DFT results

aqueous cleavage of the Si-Cl bond of Si(SiH3)3-Cl (a cluster model of silicon after a halogen's etch) by HO2⁻ (keeping its O-O bond), 3 further explicit waters, etchant at 1 mol/L, associative path by ωB97M-V/C-PCM//B3LYP-D4 (remark: this method missed its lab check; rough, as its top isn't a saddle) → free energy of activation ΔG_act (25 °C, max. rise from reactants or any prior minimum) 33.8 kJ/mol, base-10 logarithm of the per-bond Eyring rate in s⁻¹ at 25 °C and an etchant concentration of 1 mol L⁻¹ 6.9
Cl-Si(100)(2×1) with one Si-Cl bond on each dimer atom, recoil ejection of Cl from the surface, kick 50° from the outward normal at a random open azimuth to the Cl atom, which has 1 Cl-Si bond to the surface and is outermost, 1.18 nm² cell at 0 K by HSE06 on r2SCAN geometries (remark: the same calculation in r2SCAN missed its lab check on differences between elements' cohesive energies) → energy to remove a neutral Cl atom to infinity without relaxation 4.06 eV
cubic yttria (Ia-3, #206), O vacancy (V_O), charge -1, spin 1/2, about C1 symmetry, nucleus: Y with 5 O at 2.28 to 2.30 Å, 4.0 Å from the atom with the most spin by PBEsol on HSE06 geometries → ∫(ρ↑ − ρ↓) dV over the atom's Voronoi cell 0.117 electrons
surface reaction cyclo[C(CH)CCCHCH](ads) → CHCCHCHCC(ads) on IrSi(011) with Si termination (b < a < c setting) by optB88-vdW//rev-vdW-DF2 (remark: the same calculation in rev-vdW-DF2 missed its lab check; the barrier may be too low, as DFT didn't follow the whole path) → transition-state energy relative to the adsorbed reactant 1.89 eV